DFT results

[PET-OMat-S (machine-learned potential)] C3 Nb4 Ta2 (P-3m1, #164): volume = 14.2 Å³/atom